First-principles data

We ran PBE0-D3(BJ) on r²SCAN+rVV10 geometries on one Ne atom in non-crystalline TiO2 (at the bottleneck of one simulation cell, within a ring of 7 Ti and 7 O, centered 1.62 Å from the nearest atom of the unperturbed glass, shortest contact Ne···O 2.18 Å) (remark: not checked against measurements; a learned potential made the glass; bonds of the glass change; the barrier is only a lower bound for its path) and found that its overall permeation barrier along the optimal minimum-energy path (MEP) through the glass, referenced to the isolated gas species is 2.29 eV and its migration energy Em (deepest site to the peak of the lowest-barrier path across the glass) is 1.93 eV.

We ran RPBE on rescaled r²SCAN geometries on a free-standing 0.7 nm thick (110) film of Ta [Im-3m] (3 atomic layers, with 6.5 N atoms/nm² adsorbed in an ordered layer on the top face, 300 K, current along [1-1-1]) (remark: not checked against measurements) and found that its ballistic conductance per unit width for a Fermi level shift of -0.2 eV is 8.09 G₀/nm, its ballistic conductance per unit width for a Fermi level shift of -0.1 eV is 8.30 G₀/nm, its ballistic conductance per unit width for a Fermi level shift of +0.1 eV is 7.55 G₀/nm and its ballistic conductance per unit width for a Fermi level shift of +0.2 eV is 8.38 G₀/nm.

When the solution-phase reaction H2O2 + GeH2(OH)(SiH3) → H2O + GeH2(OOH)(SiH3) (solvent: water) (solutes in molecular (undissociated) form, 1 M in pure water, implicit solvation only) is calculated with PBE0-D3(BJ)/SMD//B3LYP-D4 (remark: checked against only a few measurements), the ΔG_rxn at 25 °C is 7.1 kJ mol⁻¹.

When intact Hf–O bond near the amorphous HfO2/amorphous InGaZnO4 interface (2.3 Å into the amorphous HfO2 from interface 1, total charge 0, reaction: Hf-O + H2 → Hf-H + H-O) is calculated with HSE06 + transition-state theory with a kT/h prefactor (remark: one path at one site in one model; not checked against measurements), the log10(k_forward [s⁻¹]), ZPE included, at 125 °C is 9.3, the log10(k_forward [s⁻¹]), ZPE included, at 400 °C is 11.0, the log10 of the ZPE-corrected reverse rate constant in s⁻¹ at 125 °C is 8.8 and the log10 of the ZPE-corrected reverse rate constant in s⁻¹ at 400 °C is 10.7.

When gaseous SiMe3I (name: iodotrimethylsilane) is calculated with PBE0-D3(BJ)//ωB97X-D3(BJ) (remark: not checked against measurements), the vertical ionisation energy (VIE) is 9.03 eV and the IP_ad is 8.77 eV.

When an isolated pair of neutral Sc and Xe atoms (lowest electronic state found, relative to the separate atoms) is calculated with scalar-relativistic Hartree-Fock (remark: not checked against measurements), the E_int at R = 3.25 Å is 0.505 eV, the E_int at R = 3.5 Å is 0.341 eV and the E_int at R = 3.75 Å is 0.229 eV.

When the surface reaction Mo(NH3)F(ads) → Mo(NH2)F(ads) + H(ads) on the Mo/N-terminated (001) plane of β-Mo2N is calculated with rev-vdW-DF2, the length of the breaking N-H bond in the transition state is 1.33 Å, the magnitude of the imaginary vibrational wavenumber at the saddle point, slab kept rigid is 1118 cm^-1, the Q_ads^TS (Bader, net) is -0.42 e and the zero-point energy correction to the forward activation energy is -0.16 eV.

When the gas-phase reaction Si(OEt)4 + H2O → Si(OH)(OEt)3 + EtOH is calculated with transition-state theory on ωB97M(2)//PBE0-D3(BJ) (remark: not checked against measurements; the barrier from the reactants' complex may be much higher), the log10(k_obs/s⁻¹) under pseudo-first-order conditions, 100 Pa co-reactant, 200 °C is -8.4, the log10(k_obs/s⁻¹) under pseudo-first-order conditions, 100 Pa co-reactant, 300 °C is -6.7 and the log10(k_obs/s⁻¹) under pseudo-first-order conditions, 100 Pa co-reactant, 400 °C is -5.4.

We ran LAK on r²SCAN geometries on an O atom (bonded to 1 In and 3 Zn; 3.35 Å from the defect) at an O vacancy holding two H (charge +2; as one H on metal and a hydroxyl; the missing O was bonded to 2 In and 1 Zn; nearest metals In at 2.1 Å, In at 2.1 Å, Zn at 2.6 Å, Zn at 3.6 Å and Zn at 3.6 Å) in reduced-density amorphous InGaZnO4 (ρ = 5.53 g cm⁻³) (remark: such values missed their lab check; a learned potential made the glass; the sign means little, as η is near 1) and found that its ¹⁷O quadrupole coupling C_Q (eQV_zz/h) is -2.55 MHz.

When the reaction [C2H3O2]* + Ru(dmpd)2 → dmpd* + [C2H3O2]Ru(dmpd) (Ru(dmpd)2 = bis(2,4-dimethylpentadienyl)ruthenium) at a full inhibitor layer of acetic acid (bound by AcOH + NH2* → C2H3O2* + NH3; 4.3 per nm²), less one molecule per cell, on amorphous Si3N4 surface with 4.3 NH2 nm⁻² and 4.3 NH nm⁻² (slab cell with a surface area of 1.16 nm²) is calculated with r²SCAN+rVV10 (remark: not checked against measurements; from a constrained structure, not a true saddle; its edge-sharing tetrahedra may be unusually reactive; one patch of a glass that a learned potential made; the slab has a lower form), the apparent activation energy relative to the separated reactants is 3.69 eV and the surface reaction barrier starting from the adsorbed state is 4.58 eV.

When an O atom (neighbours Ga at 1.83 Å (which has 3 O), Ga at 1.89 Å (4 O), Zn at 2.13 Å (4 O); 3.15 Å from the defect) at an O vacancy holding one H (charge 0; as H on metal; the missing O was bonded to 3 Ga; nearest metals Ga at 1.7 Å, Ga at 1.9 Å, Ga at 2.2 Å, Zn at 3.1 Å and Ga at 3.1 Å) in amorphous gallium-zinc oxide (2:1 Ga:Zn) is calculated with LAK on r²SCAN geometries (remark: a learned potential made the glass; this form is never the stable one in HSE06), the local s spin magnetization inside the PAW sphere is 0.004 electrons and the p component of the local spin magnetization in the PAW sphere is 0.047 electrons.

We ran transition-state theory on HSE06-D3(BJ)//r²SCAN+rVV10 on pyridine adsorbed on AlN(0001), with NH2 on three in four of the top Al atoms and NH3 on the rest (1.00 nm² cell) (remark: not checked against measurements; the polar slab has an unscreened field) and found that its Arrhenius desorption activation energy of the intact molecule at 250 °C is 0.41 eV, its log10 of the rate coefficient for molecular desorption in s⁻¹ at 150 °C is 10.9, its log10 of the rate coefficient for molecular desorption in s⁻¹ at 250 °C is 11.9, its log10 of the rate coefficient for molecular desorption in s⁻¹ at 350 °C is 12.5 and its log10 of the rate coefficient for molecular desorption in s⁻¹ at 450 °C is 12.9.

We ran collision-limit rate theory on r²SCAN-D4//ωB97X-D3(BJ) on the oxidative addition reaction RhH(CO)3 + SiH4 → RhH2(SiH3)(CO)3 in the gas phase (remark: the same calculation in ωB97M-V missed its lab check on rates; no saddle was found, and the real rate may be far lower; may be far slower at low pressure) and found that its log10 k∞ at 100 °C (upper limit, k∞ in cm³ molecule⁻¹ s⁻¹) is -9.4, its log10 k∞ at 200 °C (upper limit, k∞ in cm³ molecule⁻¹ s⁻¹) is -9.3, its log10 k∞ at 300 °C (upper limit, k∞ in cm³ molecule⁻¹ s⁻¹) is -9.3 and its log10 k∞ at 400 °C (upper limit, k∞ in cm³ molecule⁻¹ s⁻¹) is -9.3.

We ran r2SCAN on an O atom (bonded to 2 In, 1 Ga and 1 Zn; 3.51 Å from the defect) at interstitial H (charge -1; as H on metal; nearest metals Zn at 1.6 Å, In at 2.0 Å, Zn at 3.0 Å, Ga at 3.1 Å and Zn at 3.2 Å) in amorphous In-Ga-Zn-O (In:Ga:Zn = 5:1:6) (remark: such values missed their lab check; a learned potential made the glass; usually not the lowest form at this charge) and found that its ¹⁷O quadrupole coupling C_Q (eQV_zz/h) is 1.25 MHz and its asymmetry parameter of the nuclear quadrupole interaction is 0.41.

When the elementary step CHNH* + * → CNH* + H* on Al3Ta(110) with Al termination is calculated with r²SCAN+rVV10//rev-vdW-DF2 (remark: the same calculation in rev-vdW-DF2 missed its lab check), the intrinsic activation energy of the surface step, from the adsorbed reactant is 1.58 eV.

When gaseous VCp (name: (cyclopentadienyl)vanadium) is calculated with B2GP-PLYP-D3(BJ)//ωB97X-D3(BJ), the vertical ionisation energy (VIE) is 5.66 eV.

We ran HSE06 on r²SCAN+rVV10 geometries on polar o-Hf0.5Zr0.5O2 with 3.12% of the cations replaced by Si (stress-free, single Zr16Hf15SiO64 special quasirandom structure, collective polarization reversal through the nonpolar tetragonal intermediate) and found that its calculated E_gap (at the transition state) is 5.76 eV.

We ran r²SCAN+rVV10 on rescaled rev-vdW-DF2 geometries on one I atom filling a single Si vacancy in the uppermost plane of the Ni/Si-terminated NiSi (010) facet (b < a < c setting, I relaxes off-site) (remark: the same calculation in rev-vdW-DF2 missed its lab check on pure metals) and found that its E_sub (I from HI(g) − ½H2(g), Si to Si(s)) is -1.19 eV and its solute segregation energy (zero at the corresponding site 5.0 Å deep, negative where this site is more stable) is -5.07 eV.

We ran r²SCAN+rVV10//rev-vdW-DF2 on CH3CHCH2* dissociation to CH2CHCH2* + H* on the CoSi(100) surface exposing both Co and Si (remark: not checked against measurements; the slab's lower magnetic state isn't used) and found that its reaction energy relative to isolated adsorbed species, without coadsorbate interactions is 0.04 eV.

When the gas-phase dissociative ionization e⁻ + AlMe3(CO) → AlMe3 + CO⁺ + 2 e⁻ is calculated with r²SCAN-D4//ωB97X-D3(BJ) (remark: not checked against measurements), the thermodynamic energy threshold E_thr at 0 K is 14.21 eV.

When the reaction AsH3(g) → AsH2* + H* (dissociative adsorption) at the two atoms of one dimer (bare Si and bare Si) on clean Si0.25Ge0.75(001) surface with (2×1) periodicity (lateral cell area of 2.51 nm²) is calculated with rev-vdW-DF2//r²SCAN+rVV10 (remark: r2SCAN+rVV10 missed its lab check on barriers; one random arrangement of the alloy), the barrier height referenced to the adsorbed state is 0.62 eV, the TS energy vs. separated reactants is -0.20 eV and the activation energy of the reverse reaction is 1.96 eV.

We ran r²SCAN+rVV10 on the reaction ZnCl2(TMEDA)* + 2 H* (on O) → Zn vacancy holding 2 H + ZnCl2(TMEDA)(g) (TMEDA = tetramethylethylenediamine) at a top Zn atom (originally bonded to 3 O) on bare wz-ZnO(10-10) (A = 1.34 nm² per surface cell) (remark: not checked against measurements; a state may be metastable) and found that its desorption energy (E_des) of the etch product is 3.01 eV.

When tetragonal ZrO2:Ca,Ta (P42/nmc, 3.12% Ca and 6.25% Ta relative to all cations) (cell and ions relaxed to zero stress, single Zr29Ta2CaO64 SQS cell) is calculated with r2SCAN (remark: not checked against measurements), the ε∞ (mean) is 5.06.

We ran ωB97M-V/SMD//B3LYP-D4 with 12 explicit outer waters on aqueous [HfF2(H2O)6]²⁺ (dodecahedral, singlet) and found that its net IAO charge on the outer-sphere waters is 0.78 e.

When ruthenium on the zirconium site (Ru_Zr) in monoclinic zirconium dioxide is calculated with HSE06, the minimum Ru–O interatomic distance in charge state 0 is 1.93 Å, the Δr(Ru) from the lattice site, q = 0 is 0.23 Å, the minimum Ru–O interatomic distance in charge state -1 is 1.99 Å, the Δr(Ru) from the lattice site, q = -1 is 0.24 Å, the minimum Ru–O interatomic distance in charge state -2 is 2.04 Å and the Δr(Ru) from the lattice site, q = -2 is 0.35 Å.

We ran one-shot HSE06 on r²SCAN+rVV10 orbitals and geometries on a free-standing (001) film of 6 cation layers cut from θ (C2/m) Al2O3 (indexed on a 11.8 × 2.9 × 5.6 Å cell, in-plane lattice relaxed, with areas as cut, bare) (remark: not checked against measurements) and found that its energy of the crystal that it was cut from relative to the bulk α (corundum, R-3c) phase is 45.1 meV per cation.

When the 180° domain wall on (10-10) in wurtzite LiI (the zigzag inversion boundary IDB*) is calculated with r2SCAN (remark: not checked against measurements), the γDW is 23 mJ/m², the Peierls barrier of the domain wall per unit area is 55.5 mJ/m² and the polarization difference across the domain wall is 43.9 μC/cm2.

When the gas-phase reaction As(NHtBu)3 → As(NH2)(NHtBu)2 + Me2C=CH2 is calculated with PBE0-D3(BJ), the size of the imaginary frequency along the reaction coordinate at the transition state is 1085 cm^-1, the C-H distance of the breaking bond at the TS is 1.697 Å, the N-C distance of the breaking bond at the TS is 1.559 Å and the N···H separation in the TS structure for the nascent bond is 1.143 Å.

When the reaction H2* + I* → HI* + H* on Al-terminated θ-CuAl2(001) is calculated with harmonic transition-state theory on r²SCAN+rVV10//rev-vdW-DF2 (remark: the same calculation in rev-vdW-DF2 missed its lab check on barriers; only an estimate, as no saddle converged), the log10 of the forward rate constant in site⁻¹ s⁻¹ at 200 °C and unit coverages is -5.8, the log10 of the forward rate constant in site⁻¹ s⁻¹ at 300 °C and unit coverages is -3.0, the log10 of the forward rate constant in site⁻¹ s⁻¹ at 400 °C and unit coverages is -1.1 and the log10(k_rev/s⁻¹) at 300 °C, per site at unit coverages is 12.9.

We ran r2SCAN on F at the coincidence interface of Cu(111) with bcc Ta(110) (occupying the Cu lattice site 0.2 Å from the boundary plane, 0.78 nm² of interface per impurity atom, 14:10 surface cell coincidence, in-plane misorientation 10.2°, Ta slab strained by 3.1% and -2.7%) (remark: not checked against measurements; an idealized interface, with no sites tried inside the Ta; the solute relaxes over 1 Å off that site) and found that its segregation energy ΔE_seg from a bulk Cu substitutional site (negative if bound) is -1.32 eV.

When the gas-phase dissociative ionization e⁻ + MoO2Br2 → MoO2Br + Br⁺ + 2 e⁻ is calculated with r²SCAN-D4//ωB97X-D3(BJ) (remark: not checked against measurements), the thermodynamic energy threshold E_thr at 0 K is 15.60 eV.

When a complex of a hydrogen interstitial defect and a hydrogen interstitial defect (H_i–H_i) in rhombohedral LAO (lowest-energy configuration for each charge state) is calculated with HSE06 (remark: rough, as the host's stress is far from linear; not checked against measurements), the ΔE^f (q = 0, hydrostatic, ΔV/V0 = -1.5%) is 150 meV, the ΔE^f (q = 0, hydrostatic, ΔV/V0 = +1.5%) is -146 meV, the ΔE_form (+2% biaxial strain, (001) plane, q = 0) is -187 meV and the E_form(ε = -1%) − E_form(ε = 0), uniaxial σ ∥ [100], q = 0, lowest-energy orientation is -2 meV.